Simulation summary

| Formula | Space group | System | Method | Volume [Å³ per atom] |
|---|---|---|---|---|
| monoclinic HgGa$_2$S$_2$Se$_2$ | C2 | at a pressure of 3 GPa | PET-OMat-S (machine-learned potential) | 23.6 |
| triclinic SnPbAuBr$_7$ | P1 | - | DFT (PBEsol) | 31.0 |